First-principles data

compound & case & method & remark & result \\
\hline
methyl-functionalized amorphous SiO$_2$ (model of SiOCH) with 2.8 Si-CH$_3$/nm² and 1.4 OH/nm² & reaction O-H* + Ru(tmm)(CO)3 → O-Ru(CO)3(tmm·H)* (Ru(tmm)(CO)3 = tricarbonyl(trimethylenemethane)ruthenium) at a full inhibitor layer of acetic acid (bound by AcOH + OH* → C2H3O2* + H2O; 0.7 per nm²), A = 1.45 nm², P = 10 Pa & transition-state theory on HSE06-D3(BJ)//r2SCAN+rVV10 & not checked against measurements; one patch of a glass that a learned potential made; the slab may have a lower form; with estimated vibrations & log10 of the rate constant from the adsorbed state in s⁻¹ at 250 °C -12.8 \\
amorphous HfO$_2$ film surface with an areal OH density of 6.7/nm² & reaction O-[C3H9Si]* + HfCl4 → O-HfCl3* + [C3H9Si]Cl at a full inhibitor layer of (dimethylamino)trimethylsilane (bound by SiMe3(NMe2) + H* → SiC3H9* + C2H7N; 2.5 per nm²), A = 1.19 nm², P = 10 Pa & transition-state theory on HSE06-D3(BJ)//r2SCAN+rVV10 & not checked against measurements; one patch of a glass that a learned potential made; with estimated vibrations & log10 of the rate constant from the adsorbed state in s⁻¹ at 250 °C 0.6 \\
pristine Ru(0001) & reaction RuCpEt(CO)2 → Ru(C5H5)Et(CO)* + CO* (RuCpEt(CO)2 = dicarbonyl(cyclopentadienyl)(ethyl)ruthenium) at a full inhibitor layer of butanethiol (bound by BuSH → C4H9S* + ½ H2; 5.7 per nm²), less one molecule per cell,, A = 1.57 nm², P = 10 Pa & transition-state theory on rev-vdW-DF2//r2SCAN+rVV10 & not checked against measurements; from a constrained structure, not a true saddle; the inhibitors move aside, over an unknown barrier; the top may be a constrained point on the way into the layer; with estimated vibrations & log10 of the rate constant from the adsorbed state in s⁻¹ at 250 °C -3.5 \\
a-Si$_3$N$_4$ with 4.3 NH$_2$/nm² and 4.3 NH/nm² & reaction Hf(NMe2)4 → HfC8H24N4* (in which the surface's N-Si bond parts; Hf(NMe2)4 = tetrakis(dimethylamido)hafnium), A = 1.16 nm², P = 10 Pa & transition-state theory on rev-vdW-DF2//r2SCAN+rVV10 & this method missed its lab check on sticking probabilities; its edge-sharing tetrahedra may be unusually reactive; one patch of a glass that a learned potential made; the adsorbed molecule has a nearly broken bond; the slab has a lower form; with estimated vibrations & log10 of the rate constant from the adsorbed state in s⁻¹ at 250 °C 1.2 \\
amorphous Al2O3 with 7.2 OH per nm² & reaction O-[C2H5]* + MoO2Cl2 → O-MoO2Cl* + [C2H5]Cl at a full inhibitor layer of iodoethane (bound by EtI + H* → C2H5* + HI; 4.5 per nm²), 1.11 nm² cell, gas at 10 Pa & transition-state theory on optB88-vdW//r2SCAN+rVV10 & not checked against measurements; from a constrained structure, not a true saddle; one patch of a glass that a learned potential made; the slab has a lower form; with estimated vibrations & log10 of the rate constant from the adsorbed state in s⁻¹ at 400 °C 2.0 \\
pristine W(110) & reaction Hf(NMe2)4 → Hf(NMe2)3* + NMe2* (Hf(NMe2)4 = tetrakis(dimethylamido)hafnium) at a full inhibitor layer of chlorotrimethylsilane (bound by SiMe3Cl → SiC3H9* + Cl*; 2.0 per nm²), A = 1.48 nm², P = 10 Pa & transition-state theory on optB88-vdW//r2SCAN+rVV10 & not checked against measurements; from a constrained structure, not a true saddle; the inhibitors move aside, over an unknown barrier; with estimated vibrations & log10 of the rate constant from the adsorbed state in s⁻¹ at 250 °C -0.1 \\
pristine Cu(111) & reaction HfCp(NMe2)3 → Hf(C5H5)(NMe2)2* + NMe2* (HfCp(NMe2)3 = (cyclopentadienyl)tris(dimethylamido)hafnium) at a full inhibitor layer of methanethiol (bound by MeSH → CH3S* + ½ H2; 6.1 per nm²), less one molecule per cell,, A = 1.48 nm², P = 10 Pa & transition-state theory on rev-vdW-DF2//r2SCAN+rVV10 & not checked against measurements; an unconfirmed saddle; the inhibitors move aside, over an unknown barrier; with estimated vibrations & log10 of the rate constant from the adsorbed state in s⁻¹ at 250 °C -4.9 \\